First-principles data

Task: estimate the DFT (PBE) result for RbLiTa2O6 (space group R3, no. 146) (at the lattice parameters of KLiTa2O6).
Answer: hole mass (harmonic mean over directions) 1.589 m_e

Q: What does DFT-LDA give for Zn3SeTe2 (space group P3m1)?
A: The hole mass (harmonic mean over directions) is 0.204 m_e.

Task: estimate the SCAN result for KSr2AsBr2 (space group P-6m2, no. 187).
Answer: hole mass (harmonic mean over directions) 0.856 m_e

Q: What does DFT-LDA give for AlTaO4 (aluminium tantalate) (space group Cmc2_1, no. 36) (uniaxial strain ∥ [001]: -3%) (remark: doubtful)?
A: The hole mass (harmonic mean over directions) is 1.185 m_e.

Q: What does DFT (r2SCAN) give for Cs4CdPb3Br12 (space group Im-3m, no. 229) ((001) biaxial strain, ε = +1.2%) (remark: doubtful)?
A: The hole mass (harmonic mean over directions) is 0.337 m_e.

Q: What does DFT-LDA give for Li2SiO3 (space group Cmc21) (-2.4% biaxial strain in the (100) plane)?
A: The hole mass (harmonic mean over directions) is 2.120 m_e, the energy relative to the unstrained cell is 6.224 meV/atom and the mean in-plane stress, positive in tension is -4.050 GPa.

Measurements on unstrained ZnS (phase not stated) find a hole mass of 0.58 m_e (300 K, zincblende and wurtzite not distinguished).
Task: estimate the DFT (PBEsol) result for 8H-ZnS (space group P63mc) (+2% biaxial strain in the (0001) plane).
Answer: hole mass (harmonic mean over directions) 0.366 m_e, energy relative to the unstrained cell 6.904 meV/atom and mean in-plane stress, positive in tension 2.987 GPa

Q: What does DFT (r2SCAN) give for SnSi3C4 (space group P-43m)?
A: The hole mass (harmonic mean over directions) is 0.570 m_e.

Task: estimate the DFT (PBEsol) result for RbCl (space group Pm-3m).
Answer: hole mass (harmonic mean over directions) 1.380 m_e

Q: What does DFT-LDA give for MoTe4Br (space group P-1, no. 2) (at a pressure of 4 GPa)?
A: The hole mass (harmonic mean over directions) is 0.555 m_e.

Task: estimate the DFT-LDA result for ScGe2SbTe5 (space group P3m1) (+1.5% biaxial strain in the (0001) plane, other dimensions held).
Answer: hole mass (harmonic mean over directions) 0.158 m_e

Measurements on InSe (γ, R3m) find a hole mass of 0.73 m_e (in the basal plane, photoluminescence).
Task: estimate the PBE+D3(BJ) result for monoclinic indium(II) selenide (space group C2/m, no. 12).
Answer: hole mass (harmonic mean over directions) 0.227 m_e